Calculated properties

- first transition state in the aqueous oxidation of the Ge-Ge bond of Ge(OGeH3)3-GeH3 (a cluster model of germanium under its native oxide) by HO2⁻, 3 further explicit waters, etchant at 1 mol/L, multistep oxidation; at this point: Ge-O forms: ωB97M-V/SMD//B3LYP-D4 Ge(central)–Ge(leaving) Wiberg index 0.91, IAO charge on the central Ge atom 1.29 e, intrinsic atomic orbital (IAO) charge of the departing germanium 0.28 e, forming-bond Ge–O Wiberg index 0.13